1. In2GeSiO7 in Cm, No. 8, +0.75% uniaxial strain parallel to [100]: DFT (PBEsol) conduction-band effective mass 0.29 m₀
2. Ba3Sn2TiO9 in P4/mmm, -0.8% biaxial strain in the (100) plane: r2SCAN meta-GGA conduction-band effective mass 0.74 m₀
3. Cd4Zn2S3Se3 in P3m1, No. 156, applied [11-20]–[0001] shear of +4.5%: DFT (PBEsol) conduction-band effective mass 0.09 m₀
4. ordered Ge0.5Si0.5O2 in I41md, No. 109, +0.5% uniaxial strain parallel to [110]: DFT (PBEsol) conduction-band effective mass 0.34 m₀
5. Sr2HfSnO6 in I4/m, No. 87: DFT (PBEsol) conduction-band effective mass 0.37 m₀
6. AlTaO4 in Cmc21, No. 36, biaxial ε∥ = -1.5%, (001) plane: DFT (PBEsol) (remark: doubtful) conduction-band effective mass 2.18 m₀
7. C in Ia-3, -2.4% biaxial strain in the (110) plane: r2SCAN meta-GGA conduction-band effective mass 0.42 m₀; vs observed: unstrained C (diamond, Fd-3m): electron mass 0.386 m_e (single crystal, conductivity, time-resolved cyclotron resonance)
8. CuGaW2O8 in C2/c, No. 15, biaxial ε∥ = +2%, (100) plane: r2SCAN meta-GGA conduction-band effective mass 1.89 m₀
9. Sr2SiN2Cl2 in C2/m: DFT (PBE) conduction-band effective mass 0.46 m₀
10. GaAlBN3 in P3m1, No. 156, under 2.5 GPa: mBJ conduction-band effective mass 0.45 m₀
11. MgSnV2O8 in Amm2, No. 38: DFT-LDA (remark: doubtful) conduction-band effective mass 1.02 m₀
12. InAl5Sb6 in P31m, No. 157, biaxial ε∥ = -1.2%, (10-10) plane: AM05 conduction-band effective mass 0.15 m₀
13. ordered W0.75Mo0.25SSe in Pm, No. 6, +1.5% strain along [010], no Poisson relaxation: GFN1-xTB (tight binding) (remark: doubtful) conduction-band effective mass 0.95 m₀
14. cubic CsPbBr3, -2.4% uniaxial strain parallel to [110]: DFT (PBE) conduction-band effective mass 0.23 m₀
15. ordered ZnGa0.5Al1.5O4 in Cm, No. 8: mBJ conduction-band effective mass 0.41 m₀
16. Sr2ScTaO6 in Pmm2, No. 25: DFT (PBEsol) (remark: doubtful) conduction-band effective mass 0.46 m₀